gallium(III) antimonide, +3% axial strain in the [111] direction by TPSS → lowest q = 0 optical phonon frequency ν_opt (minus sign if imaginary) 203.3 cm^-1
orthorhombic vanadium oxymonochloride in Pmmn, biaxially strained by +1.5% in the (001) plane by rVV10 → lowest q = 0 optical phonon frequency ν_opt (minus sign if imaginary) -178.2 cm^-1